First-principles data

* vacancy-compensated Bi-doped ZrO₂ (monoclinic, P21/c) with 18.8% Bi on cation sites and 4.69% vacancies on O sites, fully relaxed Zr₂₆Bi₆O₆₁ supercell, one special quasi-random structure: r2SCAN+rVV10 Born effective charge Z* of Bi (average) 4.45 e, Born effective charge Z* of Zr (average) 5.33 e, Born effective charge Z* of O (average) -2.71 e
* amorphous InGaZnO4 of low density (5.24 g/cm³), O atom (bonded to 2 In and 1 Zn at 1.88 to 2.08 Å), defect-free, quenched sample 8: HSE06 on r2SCAN geometries (remark: such values missed their lab check; a learned potential made the glass) oxygen-17 quadrupolar coupling C_Q 5.79 MHz
* gas-phase reaction AlMe2(NiPr2) → AlMe2 + NiPr2: a collision-limit estimate on r2SCAN-D4//PBE0-D3(BJ) (remark: not checked against measurements) log10 of an upper bound on the high-pressure rate constant in s⁻¹ at 200 °C -19.4, log10 of an upper bound on the high-pressure rate constant in s⁻¹ at 300 °C -12.6, log10 of an upper bound on the high-pressure rate constant in s⁻¹ at 400 °C -7.8
* w-AlN with 6.25% Zr and 2.08% compensating vacancies on the cation sublattice, (0001) film, ε_xx = ε_yy = 0%, single SQS cell (Al₄₄Zr₃N₄₈): PBEsol (remark: the same calculation in r2SCAN+rVV10 missed its lab check) kt² 13.0 %
* TS for inward diffusion of N at W(110), most weakly bound N adatom at a coverage of 5.3 atoms/nm² (3 per cell), the rest remaining adsorbed, between its most stable surface site and its most stable subsurface site within 2.15 Å of the surface: rev-vdW-DF2 maximum host-atom displacement induced by all N atoms in the cell 0.72 Å, energy needed to deform the host lattice to accommodate all N atoms in the cell 2.78 eV
* SiFCH₃* → SiCH₃* + F* on the Si-terminated TaSi₂(101̄2) surface: harmonic transition-state theory on RPBE//rev-vdW-DF2 (remark: the surface itself rearranges) 200 °C forward rate constant, log10(k/s⁻¹) 7.9, 300 °C forward rate constant, log10(k/s⁻¹) 8.7, 400 °C forward rate constant, log10(k/s⁻¹) 9.3, log₁₀(k_−1/s⁻¹), reverse step, per site with θ = 1 for each reacting adsorbate, T = 300 °C 6.0
* amorphous In-Ga-Zn-O (In:Ga:Zn = 2:3:1), O atom (bonded to 4 In; 2.81 Å from the defect) at an O vacancy holding two H (charge +2; as one H on metal and a hydroxyl; the missing O was bonded to 2 In, 1 Ga and 1 Zn; nearest metals Ga at 1.8 Å, In at 2.2 Å, Zn at 2.5 Å, In at 2.5 Å and In at 3.6 Å): r²SCAN (remark: not checked against measurements; a learned potential made the glass; without the cell's charged background, about 0.2 eV higher per unit of positive charge; with the core hole its sign may differ) initial-state O 1s core-level binding energy shift relative to the O average in the defect-free film -0.08 eV, defect-induced initial-state shift in the O 1s binding energy of the same atom 0.34 eV
* gas-phase fragmentation of SnF₂Br₂⁺ to F⁺ and neutral SnFBr₂: ωB97M-V//ωB97X-D3(BJ) (remark: not checked against measurements) 0 K dissociation energy 10.85 eV
* pristine Cu₂O(111), ordered monolayer of the phosphonic acid C2H7O3P (R-PO(OH)2 → RPO3H* + H*, R = ethyl, H* on a surface anion), areal density 4.84 nm⁻², 3-molecule supercell: r2SCAN+rVV10 on rev-vdW-DF2 geometries (remark: not checked against measurements; a non-stoichiometric surface may be more stable; not every molecule is bonded to the surface; protons moved, so the layer isn't quite the equation's product; includes a rearrangement of the surface) reaction energy per molecule relative to the uncoated surface and gas-phase molecules (negative = favorable) -2.27 eV
* one NH3 molecule on free-standing monolayer h-BN with a ten-atom hole (two fused rings) whose 8 rim atoms each carry one H, penetration transition state, optimized defect has two distinct faces, one denoted upper: r2SCAN+rVV10 (remark: a lower path may be missing) height of its centre of mass above the sheet's mid-plane -0.02 Å, centre-of-mass distance from the centre of the defect measured parallel to the sheet 0.28 Å, acute angle between the line from the molecule's N to the mean of its H and the sheet's normal 34 degrees, atoms-in-molecules (AIM) net charge of the molecule 0.01 e, min. r(N_mol···H_sheet) 2.21 Å, shortest distance from the molecule's H to the sheet's H 2.02 Å
* NH₂/NH-terminated β-Si₃N₄(0001) (6.0 NH₂ nm⁻², 6.0 NH nm⁻²), reaction N-WF5* + NH3 → N-WF4(NH2)* + HF (co-reactant's ligand exchange; following N-H* + WF6 → N-WF5* + HF; the grafted W is bonded to one N of the surface; one surface proton has also moved), surface supercell of 1.50 nm²: ωB97M-V//r2SCAN+rVV10 (remark: r2SCAN+rVV10 missed its lab check on barriers) activation barrier relative to the adsorbed state 0.88 eV, transition-state energy relative to the separated reactants 0.39 eV, reverse activation barrier measured from the adsorbed final state 0.28 eV, overall energy barrier including desorption (largest rise from any state to a later one) 1.12 eV
* gaseous GaMe2(NEt2): PBE0-D3(BJ) molecular dipole 0.01 D, energy of the highest occupied molecular orbital -5.97 eV, calculated HOMO-LUMO energy gap 5.64 eV, E_ZPE 552.2 kJ/mol, absolute entropy at 298 K (standard state) 470 J/(mol K), harmonic vibrational frequency of the most intense IR band 3120 cm^-1
* ZnO [P6₃mc], wurtzite-type, sheared along [1̄1̄23] on (112̄2) with the remaining stresses relaxed to zero: r²SCAN volumetric strain at a shear strain of 1.4% 0.0 %, volumetric strain at a shear strain of 3.5% 0.0 %, volumetric strain at a shear strain of 7% -0.2 %, volumetric strain at a shear strain of 10.5% -0.6 %, volumetric strain at a shear strain of 14% -1.1 %, volumetric strain at a shear strain of 17.5% -1.8 %
* gaseous Cl2O, name: dichlorine monoxide: CCSD(T)//ωB97X-D3(BJ) AIE 10.86 eV
* baddeleyite-type HfO₂, O vacancy adjacent to Al at the Hf position (VO–AlHf), charge +1, on the O site with 3 Hf at 2.04 to 2.14 Å, atom: Hf with 6 O at 2.02 to 2.20 Å, 2.3 Å from the defect: HSE06 ΔSCF on r2SCAN geometries (remark: such values missed their lab check, which had only other elements; the frozen core may make Hf's shifts 10 to 20% too large) Hf 4f core-electron binding energy shift (ΔCEBE) relative to the pristine lattice 0.48 eV
* amorphous In-Ga-Zn-O (In:Ga:Zn = 2:1:1), O atom (bonded to 1 In, 1 Ga and 1 Zn; 3.30 Å from the defect) at interstitial H (charge -1; as a hydroxyl; nearest metals Ga at 2.4 Å, In at 2.7 Å, In at 2.9 Å, Zn at 2.9 Å and In at 3.1 Å): HSE06 on r2SCAN geometries (remark: such values missed their lab check; a learned potential made the glass; the structure isn't a minimum in HSE06; it may ionize in a larger cell; metals trap two of the electrons, and in HSE06 such forms are almost never as stable as charge +1; includes a lasting rearrangement of the glass) oxygen-17 quadrupolar coupling C_Q 3.18 MHz
* gas-phase dissociative electron attachment e⁻ + ZnMe(NEt2) → Zn(NEt2)⁻ + CH3: ωB97M-V//ωB97X-D3(BJ) (remark: not checked against measurements) thermochemical threshold at 0 K 1.97 eV
* the reaction Ru(C2H5)Cp(CO)2* → Ru(cyclo[CCHCHCHCH])(C2H5)(CO)2* + H* on Ru(0001) precovered with 3.1 C2H5 per nm², 1.59 nm² cell: RPBE//rev-vdW-DF2 transition-state energy relative to the gas-phase reactant 1.13 eV, TS energy shift, covered minus clean surface, gas-referenced 0.98 eV
* amorphous In-Ga-Zn-O (In:Ga:Zn = 3:1:2), O atom (bonded to 1 In, 1 Ga and 2 Zn; 3.25 Å from the defect) at interstitial H (charge +1; as a hydroxyl; nearest metals Zn at 2.3 Å, Zn at 2.3 Å, In at 2.6 Å, In at 2.9 Å and In at 3.0 Å): r²SCAN (remark: such values missed their lab check; a learned potential made the glass) oxygen-17 quadrupolar coupling C_Q -2.84 MHz, electric field gradient asymmetry parameter 0.60
* atomic O adsorbed on GaN(0001), with H on three in four of the top Ga atoms, θ = 0.95 nm⁻²: RPBE-D3//r2SCAN+rVV10 (remark: not checked against measurements; the slab has an unscreened polarization field; at best metastable, as a reacted form is lower in r2SCAN+rVV10; a bond of the surface opens) adsorption energy E_ads (negative = exothermic) -1.90 eV, E_ads (vs. ½ O₂) 1.00 eV
* gas-phase dissociative ionization e⁻ + SiHEt3 → SiEt3 + H⁺ + 2 e⁻: r2SCAN-D4//ωB97X-D3(BJ) (remark: not checked against measurements) thermochemical threshold at 0 K 17.41 eV
* MgO [Fm3̄m], fully relaxed (111)[112̄] shear deformation: r²SCAN (remark: past the first instability in r2SCAN) strain energy at 21% shear strain 153.7 meV/atom, strain energy at 24.5% shear strain 203.5 meV/atom, strain energy at 28% shear strain 257.6 meV/atom, strain energy at 31.5% shear strain 314.3 meV/atom, strain energy at 35% shear strain 373.5 meV/atom, strain energy at 38.5% shear strain 433.3 meV/atom
* GaAu [Pnma], c > a > b: r2SCAN + Boltzmann transport with electron-phonon scattering (remark: this method missed its lab check) phonon-limited electrical resistivity along a at 295 K 10.5 micro-ohm cm, b-axis phonon-limited resistivity at 295 K 15.2 micro-ohm cm, phonon-limited electrical resistivity along c at 295 K 20.4 micro-ohm cm, phonon-limited electrical resistivity at 295 K from the direction-averaged conductivity 14.3 micro-ohm cm, electron mean free path λ at 295 K, from the ρλ product and the phonon-limited resistivity 9.33 nm
* amorphous In-Ga-Zn-O (In:Ga:Zn = 3:1:1), In atom (bonded to 4 O and 1 H; to 5 O without the defect; 2.14 Å from the defect) at interstitial H (charge -1; as H on metal; nearest metals In at 1.7 Å, In at 2.1 Å, In at 3.1 Å, In at 3.5 Å and Ga at 4.0 Å): r²SCAN (remark: such values missed their lab check, which had only other elements; a learned potential made the glass; usually not the lowest form at this charge; includes a lasting rearrangement of the glass) QCC C_Q for In-115 213 MHz, electric field gradient asymmetry parameter 0.46
* gaseous ClO2, name: chlorine dioxide: r2SCAN-D4//ωB97X-D3(BJ) (remark: not checked against measurements) IE_v 10.68 eV, AIE 10.60 eV, VEA 1.34 eV, vertical photodetachment energy of the anion 2.00 eV
* silyl-transfer reaction InF₃ + SiH₄ → In(SiH₃)F₂ + HF in the gas phase: transition-state theory with Eckart tunneling on r2SCAN-D4//ωB97X-D3(BJ) (remark: not checked against measurements) log10 of the high-pressure-limit rate constant (cm³ molecule⁻¹ s⁻¹) at 100 °C -21.1, log10 of the high-pressure-limit rate constant (cm³ molecule⁻¹ s⁻¹) at 200 °C -19.3, log10 of the high-pressure-limit rate constant (cm³ molecule⁻¹ s⁻¹) at 300 °C -18.1, log10 of the high-pressure-limit rate constant (cm³ molecule⁻¹ s⁻¹) at 400 °C -17.1
* amorphous Ta₂O₅ film surface with an areal OH density of 4.7/nm², reaction Mo(C6H6)2 → Mo(C6H6)* + C6H6, supercell area of 1.27 nm²: r2SCAN+rVV10 (remark: this method missed its lab check on barriers; a lower path may exist; a structure isn't fully relaxed; one patch of a glass that a learned potential made; the products lie above the transition state; the slab has a lower form) activation energy from the adsorbed state 1.83 eV, transition-state energy relative to the separated reactants 0.63 eV
* PdMg₂La [Cmcm], at the r2SCAN equilibrium geometry, lattice constants ordered a < c < b: HSE06 (ρ₀λ)_a, constant mean free path 14.6 ×10⁻¹⁶ Ω m², ρ₀λ product along b (constant mean free path approximation) 42.5 ×10⁻¹⁶ Ω m², ρ₀λ product along c (constant mean free path approximation) 22.3 ×10⁻¹⁶ Ω m², ρλ (constant λ, from direction-averaged σ) 21.9 ×10⁻¹⁶ Ω m²
* 2H-MoSe₂ (P63/mmc) with a substitutional P_Se density of 6.7×10²⁰ cm⁻³ (2.08% of the Se sublattice), bulk layered crystal, periodic array of neutral dopants, at the undoped r2SCAN+rVV10 lattice, site symmetry 3m: r2SCAN+rVV10 (remark: not checked against measurements; the moment in the relaxation may come from a coarse k-mesh) total moment μ_tot per dopant 0.10 μB
* reaction Rh(C2H4)2(Cp)* + O* → Rh(C2H4)2* + cyclo[CH(O)CHCHCHCH]* on Rh(211): RPBE//rev-vdW-DF2 (remark: this method puts whole depositions too far uphill; a pose with a barely broken bond is lower) reaction energy at infinite separation of the adsorbed species -1.09 eV
* H-terminated Si(110) (one H per top-layer Si atom), reaction SnCl4 → SnCl3* + Cl* (opening one of the surface's Si-Si bonds), supercell area of 1.25 nm²: optB88-vdW//r2SCAN+rVV10 (remark: not checked against measurements) energy of the adsorbed products relative to the separated reactants 0.23 eV
* pristine (100) facet of Cu, ordered monolayer of the alkyne C20H38 (R-C≡CH → RCC* + ½ H2, R = octadecyl), areal density 3.94 nm⁻², 1-molecule supercell: rev-vdW-DF2 (remark: not checked against measurements) reaction energy per molecule relative to the uncoated surface and gas-phase molecules (negative = favorable) -2.58 eV, grafting energy per unit area from the vapour onto the ungrafted surface (negative = favourable) -10.2 eV/nm², bare-surface work function Φ_0 4.82 eV